1. HfSiO4 (I41/amd), Nb on Si's site: DD-RSH-CAM (remark: less sure for a partly filled d or f shell; an unsure finite-size correction; the carriers may be the host's own; a charge may not be stable; this method missed its lab check) ε(5-/4-) − Ev 8.10 eV, Ec − ε(5-/4-) 0.79 eV
2. interstitial Sn atom in hydrogenated amorphous silicon containing 10 at.% hydrogen, mean of per-cell minimum-energy sites: r²SCAN+rVV10 on r²SCAN geometries (remark: not checked against measurements; a learned potential made the glass; a charge between them is left out, as it didn't stay on the guest) ε(0/2+) − Ev 0.26 eV
3. baddeleyite (zirconium oxide), Al at the Zr position paired with N at the O position, lowest-energy configuration for each charge state: hybrid DFT (HSE06) (remark: not checked against measurements) ε(2+/3+) − Ev 1.70 eV, ∂(ε(+3/+2) − E_VBM)/∂P -20 meV/GPa, pressure coefficient of EC − ε(+3/+2) 17 meV/GPa
4. ferroelectric lithium metatantalate (R3c, #161), Ag at an interstitial site: r²SCAN with HSE06 band edges (remark: a lower state may be missing; less sure for a partly filled d or f shell; an unsure finite-size correction; a charge may not be stable; the host's gap is unsure; the guest may have taken a host atom's site) ε(3+/4+) − Ev 1.14 eV, Ec − ε(3+/4+) 4.30 eV
5. GaN (gallium(III) nitride), P at the N position paired with H at an interstitial site, total magnetic moment 1 μB for q = 0 and 0 μB for q = -1, metastable configuration at q = -1: DFT (r2SCAN) (remark: one charge is never the lowest (negative U); this method missed its lab check) ε(-/0) − Ev 1.84 eV, Ec − ε(-/0) 0.52 eV
6. HfZrO4 (hafnium zirconate) (Pc, #7), Al at the Zr position paired with H at an interstitial site, total magnetization (μB): 1 for q = +1, 0 for q = 0: hybrid DFT (HSE06) (remark: the same atoms are lower as another defect; the host itself traps this carrier about as well) ε(0/+) − Ev 0.51 eV, Ec − ε(0/+) 5.11 eV
7. zinc-blende GaP (F-43m), Ag on Ga's site, net spin 3 μB at charge +1 and 2 μB at charge 0: hybrid DFT (HSE06) (remark: the spin is unsure) ε(0/+) − Ev 0.02 eV, Ec − ε(0/+) 2.24 eV
8. α-Al2O3 (R-3c), Ge on Al's site next to interstitial O, in its lowest form at each charge: DFT (r2SCAN) (remark: not checked against measurements) ε(3-/-) − Ev 5.24 eV, ∂(ε(-1/-3) − E_VBM)/∂P 45 meV/GPa, pressure coefficient of EC − ε(-1/-3) 5 meV/GPa